Computed values

With DFT (r2SCAN), we obtain for a neutral Cu self-interstitial in RaCuB₂O₅ (C2) (27-atom cell) a largest host-atom relaxation distance of 0.442 Å.
With DFT (LDA), we obtain for Sn14SiC (I-42m) (remark: doubtful: it includes the strain energy of another functional's geometry) a formation enthalpy of 0.2 eV per atom.
Calculations on a neutral N vacancy defect in Ti₃HfCN₃ (Pm3̄m) (32-atom cell, from the pure elements) with DFT (PBEsol) yield a formation energy E_f of 3.1 eV.
With MACE-MPA-0 (machine-learned potential), we obtain for a neutral Ti vacancy defect in TiRu₃O₈ (P2/m) (48-atom cell, from the pure elements) a formation energy E_f of 8.4 eV.
With DFT (PBEsol), we obtain for Ag substituting for Cu in PtPd6Cu (P4/mmm) (1 in 4) a substitutional energy of 0.3 eV.
Calculations on Sb at the W position in ε-W₂C (1 in 18) with rev-vdW-DF2 yield a near-Fermi-level density of states (DOS, window half-width ≈ 0.4 eV) of 0.522 states/eV per atom.
With SOGGA, we obtain for Co₃NiPt₄Se₁₆ (P1) a calculated energy gap of 0.0 eV.
Calculations on Mg4Au3Ga (P4/mmm) with r2SCAN+SOC yield a near-Fermi-level density of states (DOS, window half-width ≈ 0.4 eV) of 0.287 states/eV per atom.
With MS0, we obtain for ZnHg₃Ge₂Te₈ (C2) (remark: doubtful: the gap is so narrow that the bands may be inverted) an average electron effective mass of 0.05 m_e.
Calculations on NbFe₄Pt₅ (P4/mmm) with DFT (r2SCAN) yield a formation enthalpy of -0.4 eV per atom.
With DFT (PBEsol), we obtain for a sheet of TlHCl2 (P21/m) (3 layers) a valence band maximum below the vacuum level of 6.8 eV.
Calculations on In3Se2S2 (R3m) with DFT (r2SCAN) yield a unit-cell parameter a of 8.024 Å and a c of 19.48 Å.
With r2SCAN+rVV10, we obtain for a neutral Se vacancy defect in CoSeBr (Pmmn) (24-atom cell) an average outward breathing displacement of the defect's nearest neighbours of 0.138 Å and a largest host-atom relaxation distance of 0.240 Å.
Calculations on Br substituting for Cl in Ba4As2ClI (P2/m) (1 in 4) with AM05 (remark: doubtful: it includes the strain energy of another functional's geometry) yield a substitutional energy of 0.2 eV.
Calculations on the (10-10) surface of NiCuAl4 (P-3m1) (9.8 Å film) with DFT (PBEsol) yield a work function φ of 4.2 eV.
Calculations on the (10-10) surface of Mg2RuGa (P63/mmc) (7.5 Å film) with PET-OMAD-S (machine-learned potential) yield an E_surf of 1.5 J/m².